DFT (PBEsol) predicts that Co1 Ge4 Ni2 (R$\bar{3}$m) has an average DOS within approximately ±0.2 eV of the Fermi level of 0.417 states/eV per atom.